DFT results

DFT-HSE06 predicts that BaSrCaWO6 (space group Cm) has a formation energy per atom of -2.83 eV per atom.
DFT-PBEsol gives Hf6CoGa2 (space group P-62m) a formation energy per atom of -0.41 eV per atom.
DFT-HSE06 gives SrGe2O5 (space group Cmce) a formation energy per atom of -2.09 eV per atom.
DFT-r2SCAN gives CaAg2Zn3 (space group P6/mmm) a formation energy per atom of -0.24 eV per atom.